When orthorhombic ordered W₀.₈Mo₀.₂ (Fmmm) is calculated with PET-OMAD-S (machine-learned potential), the volume is 16 Å^3/atom.
We ran CHGNet 0.3.0 (machine-learned potential) on the (100) surface of tetragonal Hf₂Pd (I4/mmm) (9.8 Å film) and found that its surface formation energy is 1.5 J/m^2.